compound; case; functional; shortest bond length between an In atom of the adsorbate and an Ni atom of the surface [Å]
In(CH3)3 adsorbed on the clean NiAl(110) surface; coverage 1.08 per nm², reacted: split into InC2H6 (on Al and Ni) and CH3 (on Al and Ni), 1 In-C bond opened; rev-vdW-DF2; 2.74